Computed values

At the r²SCAN on HSE06 geometries level, the (W(Hf)–V(Zr)) defect complex in HfZrO₄ [Pc] (ferroelectric orthorhombic phase with alternating (001) planes of Hf and Zr, q = -3, S = 1/2, near-C1 symmetry) shows a summed spin population Σρ(Hf) of 0.01 electrons, a summed spin population Σρ(O) of 0.21 electrons, a summed spin population Σρ(W) of 0.74 electrons and a summed spin population Σρ(Zr) of 0.04 electrons.
At the PBEsol level, tetragonal (P42/nmc) Hf₀.₅Zr₀.₅O₂ co-doped with 6.25 at.% Sr and 12.5 at.% Ta (cation basis) (σ = 0, single SQS configuration, Hf₁₃Zr₁₃Ta₄Sr₂O₆₄) (remark: the same calculation in r2SCAN+rVV10 missed its lab check; the tetragonal cell is distorted, and is tetragonal only on average) shows an average low-frequency dielectric constant at constant strain of 32.1, a minimum principal static dielectric constant (clamped, constant strain) of 27.8, a second-largest principal static permittivity at constant strain of 32.2 and an ε_max^S (static, largest principal value) of 36.4.
According to r2SCAN, GaP (F-43m) with Si on 1.56% of the Ga sites (3.9×10²⁰ cm⁻³) (periodic array of neutral dopants, at the undoped r2SCAN lattice, no spin-orbit coupling) (remark: not checked against measurements) has a doped-to-undoped band velocity ratio at the Fermi surface, corrected for supercell band folding of 0.95, a spectral weight of the unfolded band at the Fermi surface of 84 %, a Si band character at E_F of 4.1 % and a percentage contribution of the replaced atom to the undoped band at the Fermi level of 1.0 %.
At the HSE06 on r²SCAN+rVV10 geometries level, layered hexagonal (held flat) GaN with Be on 25% of the cation sites and Si on 25% of the cation sites (stress-free, one quasi-random Ga24Be12Si12N48 cell) (remark: not checked against measurements) shows an E − E_wz of 482.0 meV per formula unit.
At the HSE06 level, Mo(Si) in 4H-SiC (4H polytype, charge +1, spin 1/2, on the quasi-cubic site of Si, about Cs symmetry, nucleus: C with 4 Si at 1.88 to 1.89 Å, 4.84 Å from the atom with the most spin, mean of 2 alike) shows a carbon-13 contact hyperfine coupling of 2.32 MHz, a ¹³C anisotropic hyperfine parameter b (A∥ = a + 2b) of 0.49 MHz, a net unpaired spin inside the atomic Voronoi polyhedron of 0.004 electrons and an atomic p spin population ρ_p (PAW sphere) of 0.002 electrons.
According to HSE06, Cr on La's site in hexagonal La2O3 [P-3m1] (net spin 3 μB at charge 0 and 4 μB at charge -1) has a trap level E_t − E_v (1−/0) of 2.92 eV and a trap depth E_c − E_t (1−/0) of 2.32 eV.
According to r2SCAN, vacancy-compensated Al-doped rocksalt Zn₀.₆₇Mg₀.₃₃O (Al on 12.5% and vacancies on 6.25% of all cation sites) (σ = 0, single SQS configuration, Zn₂₃Mg₁₆Al₆O₄₈) (remark: not checked against measurements) has a lattice parameter a of 4.208 angstrom.
At the ωB97X-D3(BJ) level, a ligand-exchange intermediate for WBr₅(g) + Al(CH₃)₂Cl(g) → WBr₄Cl(g) + Al(CH₃)₂Br(g) (doublet, both the original and the newly formed bonds present) shows an entropy change from the isolated reactants at 298 K and 1 bar of -195.3 J/(mol K), a Hirshfeld partial charge summed over the first reactant's atoms of 0.06 e and a net spin population on the first reactant fragment of 0.97.
At the r²SCAN+rVV10 with HSE06 band edges level, vanadium incorporated on the Sb sublattice in stibnite Sb₂S₃ (substitutional on Wyckoff letter c (multiplicity 4), sulfur coordination number 5, mean neighbour distance 2.70 Å) (remark: less sure for a partly filled d or f shell; a charge may not be stable; this method missed its lab check) shows a trap level E_t − E_v (4−/3−) of 1.79 eV and a trap depth E_c − E_t (4−/3−) of 0.04 eV.
At the HSE06 on r²SCAN+rVV10 geometries level, cubic zinc-blende ZnS with 4.17% of the cations substituted by Ca (σ = 0, single SQS configuration, Zn₄₆Ca₂S₄₈) (remark: this method missed its lab check) shows a calculated energy band gap (counting any defect levels) of 3.43 eV.
According to r²SCAN on HSE06 geometries, Zr(Mg) in MgO (charge +1, spin 1/2, about D4h symmetry, nucleus: Zr with 6 O at 2.10 to 2.18 Å, part of the defect and with the most spin) has a net unpaired spin inside the atomic Voronoi polyhedron of 0.683 electrons.
According to LAK ΔSCF on r²SCAN geometries, a Ga atom (neighbours O at 1.86, 1.90, 1.93, 2.00 and 2.05 Å; nearest metal In at 3.10 Å) in amorphous In-Ga-Zn-O (In:Ga:Zn = 3:1:1) (pristine structure from quench run 5) (remark: not checked against measurements; a learned potential made the glass) has an E_B(Ga 2p) − ⟨E_B(Ga 2p, defect-free film)⟩ of 0.09 eV.
At the LAK on r²SCAN geometries level, a Zn atom (bonded to 4 O; to 5 O without the defect; 2.10 Å from the defect) at an O vacancy (charge +2; the missing O was bonded to 1 In, 1 Ga and 2 Zn; nearest metals Zn at 2.1 Å, Zn at 2.3 Å, In at 2.4 Å, Ga at 2.4 Å and Zn at 3.3 Å) in amorphous In-Ga-Zn oxide (In:Ga:Zn = 2:1:3) (remark: such values missed their lab check; a learned potential made the glass) shows a ⁶⁷Zn quadrupole coupling C_Q (eQV_zz/h) of 25.2 MHz.
At the HISS level, an O vacancy with 2 N in place of 2 O beside it near the interface of Al2SiO5 on GaN(0001) (interface 1, GaN (0001) (Ga face)/amorphous Al₂SiO₅, d = 0.8 Å into the Al₂SiO₅) (remark: one site in one model; involves a charge at which two N have bonded as N2 or its anion; the defect moves or rebonds away from this site; includes a wider rearrangement of the stack; an unsure charge correction; the same calculation in HSE06 missed its lab check) shows a thermodynamic charge-state transition energy (+4/+3) from the valence band top of GaN of 1.23 eV.
At the HSE06 at r²SCAN's lattice level, the (Mg(Si)–Ti(Si)) defect complex in beta-Si₃N₄ (charge -1, C1 symmetry, local vibrational mode: the 2nd highest of 4, mostly of atoms other than the defect's Mg) (remark: may lie within the host's longitudinal optical band) shows a harmonic wavenumber ν̃ of 1153 cm-1.
At the r²SCAN+rVV10 level, the band of the O-C stretch of CH2 bonded to C and O (mixed with the bend of OH bonded to Si; the higher in wavenumber of 2 such; one mode per cell) at the reacting site after the step O-HfCl3* + glycol → O-HfCl2(OCH2CH2OH)* + HCl (earlier: HfCl4 binds at O-H and loses Cl as HCl) on α-cristobalite SiO₂(101) surface with 4.9 single silanol groups per nm² (A_cell = 1.6 nm²) (remark: the product may have lower forms) shows a mean bond distance of the stretching bonds of 1.415 angstrom, a Cartesian interatomic force constant along the bond of 19.8 eV/Å² and an assigned motion's contribution to the vibrational band of 28 %.